L12 MnNi3 (Pm-3m), transition: Curie; r2SCAN linear response; T<sub>C</sub>^MFA (linear response): 1801 K; Weiss temperature from linear-response exchange parameters: 1801 K; width of the magnon spectrum calculated by linear response: 242 meV